First-principles data

* Ca3VO4 in P2/c, #13: PBEsol+DMFT long-time d-shell moment in the paramagnet (maximum over sites) 2.932 Bohr magnetons, instantaneous d-shell moment (maximum over sites) 3.002 Bohr magnetons
* MoAu5 in C2/m, #12: PBEsol+DMFT long-time d-shell moment in the paramagnet (maximum over sites) 1.231 Bohr magnetons, instantaneous d-shell moment (maximum over sites) 2.239 Bohr magnetons, QP mass enhancement 2.052
* MgRh2B2 in I4/mmm, #139: PBEsol+DMFT long-time d-shell moment in the paramagnet (maximum over sites) 0.000 Bohr magnetons, instantaneous d-shell moment (maximum over sites) 1.186 Bohr magnetons, QP mass enhancement 1.039
* Fe2Co in I4/mmm, #139: PBEsol+DMFT long-time d-shell moment in the paramagnet (maximum over sites) 2.135 Bohr magnetons, instantaneous d-shell moment (maximum over sites) 2.532 Bohr magnetons
* Ti2Mo2C3 in C2/m, #12, +0.75% biaxial strain in the (001) plane: PBEsol+DMFT long-time d-shell moment in the paramagnet (maximum over sites) 0.109 Bohr magnetons, instantaneous d-shell moment (maximum over sites) 1.737 Bohr magnetons, QP mass enhancement 1.097
* Cu2MnZrSe4 in Amm2, on the lattice of Cu2MnZrS4: PBEsol+DMFT long-time d-shell moment in the paramagnet (maximum over sites) 4.572 Bohr magnetons, instantaneous d-shell moment (maximum over sites) 4.622 Bohr magnetons
* CoAl3 in Cmcm: PBEsol+DMFT long-time d-shell moment in the paramagnet (maximum over sites) 0.123 Bohr magnetons, instantaneous d-shell moment (maximum over sites) 1.348 Bohr magnetons, QP mass enhancement 1.218
* chromium nitride in P63mc, #186: PBEsol+DMFT long-time d-shell moment in the paramagnet (maximum over sites) 0.295 Bohr magnetons, instantaneous d-shell moment (maximum over sites) 1.869 Bohr magnetons, QP mass enhancement 1.411